Calculated properties

Formula, Space group, System, Functional, Remark, Result, observed
GaCoRhTi, I-4m2, -, PBEsol+DMFT, -, largest screened d-shell local moment in the paramagnetic phase 0.541 μ_B; instantaneous d-shell moment (maximum over sites) 1.547 μ_B; mass enhancement m*/m 1.715, -
triclinic WCuO₄, -, (001)-plane biaxial strain: -1.2%, r²SCAN, -, longest W bond length in the first coordination shell 2.168 Å; strain perpendicular to the (001) plane 1.253 %, -
GaSc₂YN₄, P1, "Cm ordering, 54% unlike pairs", HSE06, -, volume per atom 11.8 A^3/atom, -
PdAu₃, I4/mmm, lattice parameters set to Au₃Cu values, LDA, doubtful, avg. Fermi velocity vF 9.953 10⁵ m/s, -
Pd₂Pt₃Fe₂, C2/m, magnetic ordering: 120° spiral, r²SCAN, -, magnetic moment 0.00 μB per atom, -
baddeleyite-type HfO₂, -, "+1.5% shear, axes [010] and [001]", PBEsol, -, theoretical bandgap energy 3.96 eV, "unstrained HfO2 (monoclinic, P21/c): band gap = 5.8 eV"
Bi₂Cu₄CoAu₅, Cm, lattice parameters set to Ni₅CoCu₄Bi₂ values, LDA, -, magnetic moment 0.06 μB per atom, -
In₂AgLiSe₄, I-4, (100)-plane biaxial strain: +1%, PBEsol, -, volume per atom 26.7 A^3/atom, -
MgPbS₂, P3m1, -, GLLB-SC, -, electron band mass 0.59 m₀, -
CdBa₂SeO₆, Fm-3m, lattice parameters set to Ba₂MgSeO₆ values, r²SCAN, -, theoretical bandgap energy 1.13 eV, -
Mn₂CuSrF₈, Cmmm, -, PBEsol, -, ΔHf -2.48 eV atom⁻¹, -
chalcopyrite AlAgS₂, -, (100)-plane biaxial strain: +2%, B1WC, -, theoretical bandgap energy 2.95 eV, "unstrained AlAgS2 (chalcopyrite, I-42d): band gap = 3.13 eV"